- monoclinic ordered Cd0.125Zn0.875S (#6), Cl on the S site (site 6 of 8), substitution level 1/16: HSE06 hybrid DFT calculated maximum gap around the Fermi energy 2.768 eV, calculated ε(lowest unoccupied) − ε(highest occupied) 0.000 eV
- rhombohedral Co2NiCu (#160): SevenNet-0 (machine-learned potential) (remark: without LO-TO splitting) highest optical phonon frequency at Γ 238 1/cm
- tetragonal CaMgNiGe2 (#119), Sr on the Ca site, substitution level 1/5: WC (remark: doubtful: it includes the strain energy of another functional's geometry) substitution energy 0.02 eV
- MgYPdAu, (110) film, ca. 12 Å thick: HSE06 hybrid DFT DOS within ~0.2 eV of EF 0.542 states/eV per atom
- orthorhombic Sr2FeO3 (#71), (010) facet, film thickness 7.6 Å: r2SCAN+rVV10 γ_surf 1.20 J/m²
- tetragonal Mg4AgIn5 (#123): PET-MAD-S 1.6 (machine-learned potential) (remark: without LO-TO splitting) highest optical phonon frequency at Γ 203 1/cm
- trigonal LuAgTe2 (#164), (11-20) facet, film thickness 10.6 Å: r2SCAN meta-GGA ionization potential 5.30 eV
- monoclinic TiAg4 (#12): DFT (PBEsol) DOS within ~0.4 eV of EF 0.766 states/eV per atom
- monoclinic NbW4S5Se5 (#8), sheet, 2-layer: TM (remark: doubtful) work function Φ 5.54 eV
- Cu3SbS4 (Pmn21), Co substituting for Cu (site 1 of 2), 1 in 12: HSE06 hybrid DFT substitution energy 1.70 eV
- rhombohedral Li2CaPbCl6 (#146): CAM-B3LYP calculated maximum gap around the Fermi energy 8.056 eV, calculated ε(lowest unoccupied) − ε(highest occupied) 8.056 eV
- trigonal NbPtS4 (#164), Br on the S site (next to 3 Nb), substitution level 1/16: r2SCAN meta-GGA DOS within ~0.4 eV of EF 0.304 states/eV per atom
- monoclinic Rh2Pt4In7Sn (#6): PET-OMat-S (machine-learned potential) K0 98 GPa
- CaCuO2 (P4/mmm), W substituting for Ca, 25% W: r2SCAN meta-GGA unit-cell edge length a 3.848 Å, c 3.013 Å, mean dopant–neighbour distance over the 8 closest atoms 2.247 Å, volumetric strain based on volume per atom -4.009 %
- cubic BaB6 (#221), (110) facet, film thickness 9.0 Å: r2SCAN meta-GGA work function Φ 4.54 eV [lab value: BaB6 (Pm-3m): work function 3.45 eV (Richardson constant 16 A/cm2K2)]
- orthorhombic CoPtNi3Cu2Al7 (#38): DFT (PBEsol) ΔHf -0.58 eV per atom